Calculated properties

Cd4Hg2SeS5 (P3m1) by Stillinger-Weber (force field) -> bulk modulus 62 GPa
BaSrZrTiO<sub>6</sub> (Pmm2) by MACE-MPA-0+D3(BJ) (machine-learned potential) -> bulk modulus 136 GPa
HfTi<sub>5</sub>N<sub>6</sub> (P2/m) by PET-OMat-S (machine-learned potential) -> bulk modulus 263 GPa
SnPb<sub>2</sub>SiO<sub>8</sub> (P2) by SevenNet-l3i5 (machine-learned potential) -> bulk modulus 147 GPa
Ga<sub>5</sub>PAs<sub>2</sub>Sb<sub>2</sub> (Imm2) by PET-MAD-S 1.6 (machine-learned potential) -> bulk modulus 59 GPa
Hg<sub>5</sub>S<sub>2</sub>Se<sub>2</sub>Te (Imm2) by Stillinger-Weber (force field) -> bulk modulus 54 GPa
Ni2AuSn (Fm-3m) by PET-OMat-S (machine-learned potential) -> bulk modulus 146 GPa
Cu<sub>3</sub>AgBr<sub>4</sub> (P-43m) by PET-MAD-S 1.6 (machine-learned potential) -> bulk modulus 46 GPa
NaScAg<sub>2</sub>AsP (P321) by PET-MAD-S 1.6 (machine-learned potential) -> bulk modulus 65 GPa
YSc<sub>3</sub>In<sub>4</sub>O<sub>12</sub> (R3) by SevenNet-0 (machine-learned potential) -> bulk modulus 153 GPa
ZrTaN<sub>2</sub> (P-6m2) by DFT (PBE) -> bulk modulus 286 GPa
IrRhO4 (Cmmm) by MACE-MPA-0 (machine-learned potential) -> bulk modulus 219 GPa
InGaAlAs<sub>3</sub> (Cm) by DFT (PBE) -> bulk modulus 58 GPa
Ba<sub>2</sub>ZrTiO<sub>6</sub> (P4/mmm) by DFT (PBEsol) -> bulk modulus 171 GPa
Fe4Ni (C2/m) by MACE-MPA-0 (machine-learned potential) -> bulk modulus 182 GPa [measured: Fe0.8Ni0.2 (alloy, ε (hcp), P63/mmc): bulk modulus 171.8 GPa (high-pressure phase, extrapolated to zero pressure, diamond-anvil XRD)]
Be<sub>6</sub>TeSe<sub>5</sub> (Cm) by PET-OMat-S (machine-learned potential) -> bulk modulus 69 GPa
FeCoPtNi (P4mm) by EAM (force field) -> bulk modulus 174 GPa
PaSb2 (P4/nmm) by DFT (PBEsol) -> bulk modulus 92 GPa
TaNbC2 (C2) by PET-OMat-S (machine-learned potential) -> bulk modulus 253 GPa
TaTiMo10 (I4/mmm) by MACE-MPA-0 (machine-learned potential) -> bulk modulus 285 GPa
Al<sub>4</sub>AsSb<sub>3</sub> (Cm) by SevenNet-0 (machine-learned potential) -> bulk modulus 52 GPa
Al<sub>3</sub>GaTe<sub>2</sub>Se<sub>2</sub> (P3m1) by PET-OMat-S+D3(BJ) (machine-learned potential) -> bulk modulus 27 GPa
VW<sub>2</sub>Si<sub>6</sub> (Immm) by MACE-MPA-0 (machine-learned potential) -> bulk modulus 266 GPa
WMo<sub>2</sub>Se<sub>6</sub> (Cm) by PET-OMat-S+D3(BJ) (machine-learned potential) -> bulk modulus 55 GPa